DFT results

According to LDA, tetragonal (P42/nmc) ZrO2 with Sr on 3.12% of the cation sites and compensating vacancies on 1.56% of the O sites (clamped to the polar phase's (111) plane at 0% biaxial strain, in its own lowest orientation, one quasi-random Zr31SrO63 cell) (remark: not checked against measurements) has a shortest lattice parameter of the pseudocubic cell of 5.052 Å, a median of the three pseudocubic lattice parameters of 5.057 Å and a longest cell edge in the pseudocubic setting of 5.132 Å.
According to RPBE + Boltzmann transport, Sc<sub>2</sub>RuIn [P4/mmm] (remark: the same calculation in r2SCAN missed its lab check) has an a-axis phonon-limited resistivity at 673 K of 44.7 μΩ-cm, a ρ<sub>ph</sub> along the c axis at 673 K of 23.3 μΩ-cm and a direction-averaged phonon-limited resistivity at 673 K of 34.2 μΩ-cm.
According to HSE06 on r2SCAN geometries, an In atom (neighbours O at 2.17, 2.23, 2.23, 2.25 and 2.29 Å; H at 1.86 Å; nearest metal In at 3.19 Å; 1.86 Å from the defect) at an O vacancy holding two H (charge 0; as two H on metals; the missing O was bonded to 4 In; nearest metals In at 2.1 Å, In at 2.2 Å, In at 2.6 Å, In at 2.6 Å and In at 3.5 Å) in amorphous In-Ga oxide (In:Ga = 2:1) (remark: such values missed their lab check, which had only other elements; a learned potential made the glass) has a C_Q(¹¹⁵In) of 138 MHz and a quadrupolar asymmetry of 0.63.
At the r2SCAN with semicore states level, a Ga atom (bonded to 5 O at 1.90 to 2.03 Å) in a-InGaO (In:Ga = 1:5) (pristine, quenched model 1) (remark: such values missed their lab check; a learned potential made the glass) shows a nuclear quadrupole coupling constant C_Q of ⁷¹Ga of -22.4 MHz.
According to PBEsol, Al-doped m-Hf<sub>0.75</sub>Zr<sub>0.25</sub>O<sub>2</sub> (P21/c), 12.5 cat% Al, with 3.12% compensating O vacancies (zero stress, one Hf<sub>21</sub>Zr<sub>7</sub>Al<sub>4</sub>O<sub>62</sub> special quasirandom structure (SQS)) (remark: not checked against measurements) has a shortest lattice parameter of the pseudocubic cell of 5.089 Å, a median of the three pseudocubic lattice parameters of 5.100 Å and a longest cell edge in the pseudocubic setting of 5.295 Å.
According to r2SCAN ΔSCF on r2SCAN+rVV10 geometries, a Hf atom (bonded to 4 I, and to O of the surface) of intact adsorbed HfI4 on SiO<sub>2</sub> (amorphous, dried, strained and exposed Si, free OH: 1.4/nm²) (surface coverage 0.69 nm⁻²) (remark: its lab check passed, but had no case like this; one small patch, and a learned potential made the glass; the surface is metastable, as it has a lower form; its calibration, in a metal, may not carry over; at best metastable, as a reacted form is lower; less sure for a transition metal in a compound) has a Hf 4f7/2 binding energy (referenced to the vacuum level of the adsorbate-free surface, calibrated to one measured line) of 22.79 eV.
According to r2SCAN+rVV10, the reaction Si-O + HF → Si-F + H-O of one molecule with one Si-O bond in borosilicate glass (BSG) with 4 B atoms per 15 Si atoms (Si<sub>30</sub>B<sub>8</sub>O<sub>72</sub> cell) (at one Si–O–B site with a 137° angle, chosen for a low-energy product, scissile bond 1.63 Å, 4 O on the attacked Si, 1 B and 1 Si on the leaving O) (remark: not checked against measurements; the glass is a bond-switching model) has a reactant complex energy with respect to the isolated molecule and the empty glass of -0.31 eV.
According to scalar-relativistic r2SCAN, a pair of neutral Li and Br atoms in vacuum (b = 0 trajectory on the lowest electronic state found, as a function of relative translational energy) (remark: not checked against measurements) has a r<sub>min</sub>(E = 1 eV) of 1.460 Å, a r<sub>min</sub>(E = 3 eV) of 1.387 Å, a r<sub>min</sub>(E = 10 eV) of 1.220 Å, a r<sub>min</sub>(E = 30 eV) of 0.972 Å, a r<sub>min</sub>(E = 100 eV) of 0.681 Å and a r<sub>min</sub>(E = 300 eV) of 0.4769 Å.
According to PBE0-D3(BJ)//ωB97X-D3(BJ), the gas-phase insertion Pt(CH3)2(cod) + SiCl2 → Pt(SiCl2CH3)(CH3)(cod) (cod: 1,5-cyclooctadiene) (remark: the same calculation in ωB97M-V missed its lab check on transition metals' reaction enthalpies) has an enthalpy of reaction at 298 K of -282.2 kJ/mol.
According to transition-state theory on optB88-vdW//r2SCAN+rVV10, the reaction NH2* + EtOH → OEt* + NH3 (EtOH = ethanol) on amorphous Si<sub>3</sub>N<sub>4</sub> film surface with NH<sub>2</sub> and NH site densities of 4.3 and 4.3 nm⁻², respectively (1.16 nm² supercell, gas pressure 10 Pa) (remark: r2SCAN+rVV10 missed its lab check on sticking probabilities; its edge-sharing tetrahedra may be unusually reactive; one patch of a glass that a learned potential made; the slab has a lower form; with estimated vibrations) has a log10(k/s⁻¹) from the adsorbed state at 250 °C of -4.0.
According to PBEsol + dilute-defect thermodynamics, antisite Al on the Zr sublattice (Al<sub>Zr</sub>) in zirconium trialuminide [I4/mmm] (D0_23 structure) (remark: not checked against measurements) has an E<sub>f</sub>,eff (low T, stoichiometric composition) of 1.89 eV.
At the r2SCAN+rVV10 level, H<sub>2</sub>/AlN(0001) with NH<sub>2</sub> and NH<sub>3</sub> on the top-layer Al atoms in a 3:1 ratio (intact molecule, surface coverage 1.00 nm^-2) (remark: the slab has an unscreened polarization field) shows a d<sub>min</sub>(H_ads···N_surf), nonbonded of 2.77 Å and a largest-magnitude change in H-H bond length on adsorption (signed) of 0.004 Å.
According to r2SCAN, an H atom (neighbours Zn at 1.85 Å (which has 4 O); nearest O at 2.18 and 2.38 Å) with the most spin in its sphere at interstitial H (charge 0; as H on metal; nearest metals Zn at 1.9 Å, Zn at 2.8 Å, Zn at 3.0 Å, In at 3.0 Å and In at 3.1 Å) in a-InZnO (In:Zn = 5:1) (remark: a learned potential made the glass; this form is never the stable one in HSE06) has an A<sub>iso</sub>(¹H) of 1118 MHz, a ¹H HFCC (smallest-magnitude principal component) of 1115 MHz, a ¹H A-tensor principal value (middle by absolute value) of 1119 MHz and a ¹H HFCC (largest-magnitude principal component) of 1121 MHz.
According to scalar-relativistic r2SCAN, a pair of neutral Mn and Hg atoms in vacuum (b = 0 trajectory on the lowest electronic state found, as a function of relative translational energy) (remark: not checked against measurements) has a r<sub>min</sub>(E = 1000 eV) of 0.653 Å and a r<sub>min</sub>(E = 3000 eV) of 0.4725 Å.
According to r2SCAN+rVV10, the reaction H2O(g) → OH* + H* (dissociative adsorption; OH goes to the Ga atom and H to the N atom) at two top atoms that surface each other across a trough (bare Ga and bare N) on clean GaN(10-10) surface (A = 1.32 nm² per surface cell) (remark: this method missed its lab check on barriers; no saddle was found) has an E<sub>a</sub> from the start of the path of 0.00 eV.
At the ωB97M-V//ωB97X-D3(BJ) level, formation of the LaCl<sub>3</sub>⁻ product ion from gas-phase LaCl<sub>3</sub>(OH<sub>2</sub>)⁻ by H<sub>2</sub>O loss (remark: not checked against measurements) shows an energy of dissociation at 0 K of 0.49 eV.
According to r2SCAN with semicore states, an In atom (bonded to 5 O at 2.05 to 2.27 Å) in low-density amorphous InGaZnO<sub>4</sub> (4.75 g/cm³) (pristine, quenched model 1) (remark: such values missed their lab check, which had only other elements; a learned potential made the glass) has a C_Q(¹¹⁵In) of 232 MHz.
According to DD-PBE0 on HSE06 geometries, As on the O site (As<sub>O</sub>) in monoclinic zirconia [P2<sub>1</sub>/c] (charge 0, spin 1/2, on the O site with 3 Zr at a mean 2.09 Å, about C1 symmetry, nucleus: Zr with 6 O at 2.03 to 2.27 Å and 1 As at 2.83 Å, 2.83 Å from the atom with the most spin) (remark: this charge is never the stable one) has a quadrupolar coupling constant of ⁹¹Zr of -35.3 MHz and an integrated spin magnetization in the atom's Voronoi volume of 0.046 electrons.
At the HSE06 level, an oxygen–silicon divacancy (V<sub>O</sub>–V<sub>Si</sub>) in sinoite (disilicon dinitride oxide) (charge 0, spin 1, about C1 symmetry, nucleus: N with 2 Si at 1.70 to 1.71 Å, 3.0 Å from the atom with the most spin) (remark: the ground state is unsure) shows a p contribution to the site's PAW-sphere spin magnetisation of 0.488 electrons.
According to r2SCAN ΔSCF on r2SCAN+rVV10 geometries, a surface Al atom (bonded to 6 Ni and 2 Al, and to C of the adsorbate; 0.2 Å above the adsorbate-free surface's top heavy atom) beside intact adsorbed CF3 on clean NiAl(110) surface (surface coverage 1.08 nm⁻²) (remark: its lab check passed, but had no case like this; at best metastable, as a reacted form is lower) has an Al 2p3/2 CLS relative to the substrate component of -0.17 eV, an initial-state Al 2p3/2 chemical shift referenced to the substrate signal of -0.12 eV and an Al 2p3/2 final-state shift vs. the substrate line of -0.05 eV.
At the r2SCAN+rVV10//rev-vdW-DF2 level, the (201) facet of scandium monosilicide [Cmcm] (axes: 4.0 × 9.9 × 3.7 Å) (remark: not checked against measurements) shows a work function φ of 3.7 eV.
At the PBEsol ΔSCF on HSE06 geometries level, an N atom (bonded to 1 Al at 1.89 Å and 3 Ga at 1.95 to 1.96 Å; 5.9 Å into the Al0.25Ga0.75N from the interface at the N face (000-1) of Al0.25Ga0.75N) in a stack of Al<sub>0.25</sub>Ga<sub>0.75</sub>N with Si<sub>3</sub>N<sub>4</sub> films on its polar faces (remark: atoms' shifts narrowly missed their lab check; one small model of the interface) shows a N 1s core-electron binding energy shift (ΔCEBE), with the Al<sub>0.25</sub>Ga<sub>0.75</sub>N interior average set to zero of -0.01 eV, an initial-state ΔBE(N 1s) vs. mean line in the Al<sub>0.25</sub>Ga<sub>0.75</sub>N interior of -0.01 eV and a core-hole screening contribution to the N 1s shift with respect to the average line in the interior of the Al<sub>0.25</sub>Ga<sub>0.75</sub>N of 0.00 eV.
At the LC-ωPBE-D3(BJ)/SMD//B3LYP-D4 level, Si–N bond cleavage by HF together with H<sub>3</sub>O⁺ in the silicon nitride cluster model Si(NHSiH<sub>3</sub>)(OH)<sub>2</sub>-NHSiH<sub>3</sub> in aqueous solution (3 more waters included explicitly, 1 mol dm⁻³ etchant with its components already associated, proceeds associatively) (remark: this method missed its lab check; no saddle was found, so a constrained structure stands in for it) shows a Gibbs free energy of TS3 (Si-N bond cleavage) relative to the separated reactants at 25 °C of -1.3 kJ/mol.
According to rev-vdW-DF2, CHNH(ads) → HCN(ads) + H(ads) on Si-terminated Mo<sub>5</sub>Si<sub>3</sub>(110) (remark: this method missed its lab check) has an activation barrier relative to the adsorbed reactant of 1.32 eV.